DFT results

Compound; Space group; Case; Method; Remark; Result; expt.
MoSiC2; #186; -; DFT-r2SCAN; doubtful: the average over energy may be far from the value at the Fermi level itself, and can even change the other way; density of states within about 0.4 eV of the Fermi energy 0.473 states/eV per atom; -
Ta2Si (ditantalum silicide); #140; (101) surface, 5.9 Å film; DFT-PBE; -; "avg. NN distance rNN 2.577 angstrom; distance between the top and bottom atomic planes of the slab 4.237 angstrom; minimum distance between any two atoms 2.517 angstrom"; -
θ-Al2Cu(100) slab; -; 8.9 Å film; DFT (LDA); -; density of states within about 0.2 eV of the Fermi energy 0.409 states/eV per atom; -
Ga3AlN4; P3m1; (11-20) surface, 4.8 Å film; DFT-PBEsol; -; theoretical band gap 1.37 eV; Al0.25Ga0.75N (alloy, amorphous): optical gap = 4.1 eV (film, from transmission cutoff near 300 nm, UV-visible transmission)
fcc calcium(110) slab; #225; 17.4 Å film; DFT-r2SCAN; -; theoretical band gap 0.00 eV; bulk Ca (fcc, Fm-3m): band gap = 0 eV (a metal, no gap)
3R-molybdenum diselenide; #160; sheet, 4 layers; r2SCAN+rVV10; -; theoretical min. direct gap 1.431 eV; bulk MoSe2 (P63/mmc): smallest direct gap = 1.57 eV (300 K, A exciton transition energy, exciton binding not added)
Al3BP4; Cm; (010) surface, 7.4 Å film; PBE0@PBE; -; theoretical min. direct gap 3.045 eV; -
Pb3GeSSeTe2; #25; -; SevenNet-l3i5 (machine-learned potential); -; average volume per atom 30.3 Å³ per atom; -
zinc blende cadmium selenide(110) slab; -; 8.6 Å film; DFT-PBEsol; -; CBM depth below vacuum 4.35 eV; CdSe (hexagonal, P63mc): electron affinity = 4.95 eV
MgZnSe2; -; (11-20) film, about 8 Å thick ({110} on the underlying cubic axes), with Te for the outermost Se; DFT-PBEsol; -; CBM depth below vacuum 3.64 eV; -
rutile GeO2; P42/mnm; (100) surface, 6.7 Å film; DFT-PBE; -; surface energy σ 0.78 J m-2; -
FeB-type TiSi; Pnma; (100) surface, 9.8 Å film; DFT-PBE; -; surface energy σ 2.31 J m-2; -
InGaSb2; P3m1; (11-20) surface, 4.5 Å film; DFT-PBE; -; surface energy σ 0.28 J m-2; -
Na2HF; #123; -; DFT-PBEsol; -; heat of formation -1.46 eV atom⁻¹; -
K2CaC2O6; #166; Ba dopant on a K site, 1 in 8; DFT-PBE; -; "unit cell dimension a 5.452 angstrom; average nearest-neighbor distance at the 12-coordinate dopant site 2.951 angstrom; ΔV_atom/V_atom 1.584 %"; -
TiAlSi; #43; -; DFT-r2SCAN; -; average volume per atom 15.2 Å³ per atom; -
In2TeSe; #160; sheet, 1 layer; PBE+D4; -; heat of formation -0.28 eV atom⁻¹; -
LaRu2Cd2B; #123; Ir dopant on a Ru site, 1 in 8; DFT-r2SCAN; -; energy of substitution -0.81 eV; -
Nb2CN; #44; O dopant on a N site, 1 in 8; MACE-MPA-0 (machine-learned potential); -; energy of substitution -1.24 eV; -
WMoB4; #187; -; revPBE; -; density of states within about 0.4 eV of the Fermi energy 0.273 states/eV per atom; -
SnCdSeTe; #160; -; DFT-r2SCAN; -; density of states within about 0.2 eV of the Fermi energy 0.125 states/eV per atom; -
Ba2ZrSnO6; #123; Cl dopant on an O site (next to 1 Sn and 1 Zr), 1 in 24; DFT-r2SCAN; doubtful: it includes the strain energy of another functional's geometry; energy of substitution 4.73 eV; -
BN (boron nitride); -; (110) film, about 8 Å thick, with Al for the outermost B; DFT-PBEsol; -; "avg. NN distance rNN 1.597 angstrom; distance between the outermost atomic planes 6.930 angstrom; substituent–host nearest-neighbor distance in the film 1.805 angstrom"; -
Zr3TiSe8; #25; sheet, 1 layer; PET-OMat-S+D3(BJ) (machine-learned potential); -; cleaving energy 0.39 J m-2; -
Ge5CP6; -; sheet; DFT-PBEsol; doubtful; CBM depth below vacuum 5.06 eV; -
ZrHfO4; P2/c; (001) surface, 7.9 Å film; RPBE; doubtful: it includes the strain energy of another functional's geometry; surface energy σ 1.00 J m-2; -
CuInO2 (copper indium oxide); #160; -; DFT-PBEsol; -; "density of states within about 0.2 eV of the Fermi energy 0.402 states/eV per atom; average band velocity magnitude at EF 1.865 10⁵ m/s"; -
wurtzite indium antimonide(10-10) slab; -; 15.9 Å film; DFT (LDA); doubtful: it includes the strain energy of another functional's geometry; surface energy σ 0.44 J m-2; -
CsCrAs2Te7; C2; -; MACE-MPA-0 (machine-learned potential); -; heat of formation -0.16 eV atom⁻¹; -
SiO2; Fddd; -; DFT-PBEsol; -; "unit cell dimension a 4.738 angstrom; lattice parameter b 9.484 angstrom; c lattice constant 14.80 angstrom"; -
Mn2Fe3(010) slab; #69; 7.8 Å film; DFT-PBEsol; -; "density of states within about 0.2 eV of the Fermi energy 1.390 states/eV per atom; near-EF spin polarization 27.06 %; largest local spin magnetic moment μ_spin 2.431 μB"; -
VSe2 (vanadium diselenide); -; Al dopant on a vanadium site in a sheet, under +1.6% of biaxial strain in its plane, 1 in 12; MACE-MPA-0 (machine-learned potential); not the ground state; energy of substitution 0.78 eV; -